ScTaO4 (P-4m2), at 8 GPa by DFT (LDA) => lattice constant a 3.432 Å, lattice parameter c 4.993 Å, ρ 8.185 g/cm³, smallest first-neighbour distance of scandium 2.032 Å, maximum first-shell Sc–neighbour separation r_max 2.032 Å, volumetric strain -3.384 %